gas-phase proton-transfer reaction WCl5 + HBr → WBrCl4 + HCl by PW6B95-D3(BJ)//ωB97X-D3(BJ) (remark: the same calculation in ωB97M-V missed its lab check on activation energies; strong spin-orbit coupling is left out) => activation enthalpy at 298 K (from separated reactants, doublet path) 4.3 kJ/mol
gas-phase protolysis WH2Cp2 + HBr → WHCp2Br + H2 by PW6B95-D3(BJ)//ωB97X-D3(BJ) (remark: the same calculation in ωB97M-V missed its lab check on activation energies) => activation enthalpy at 298 K (from separated reactants, singlet path) 82.1 kJ/mol